The reaction H2O(g) + H* → OH* + H2(g) (exchange with a surface group; the molecule's H atom bonds to the surface group's H atom, and the rest of the molecule stays on the surface) at a surface In atom on otherwise clean (101̄0)-oriented InN surface (1.61 nm² simulation cell) was studied in r2SCAN+rVV10, where its transition-state interatomic distance of the H–H bond made in the reaction equals 0.79 angstrom, its R(O-H) in the transition-state geometry, bond broken equals 1.82 angstrom, its R(In-H) in the transition-state geometry, bond broken equals 2.20 angstrom and its lower bound on the TS imaginary frequency equals 155 1/cm.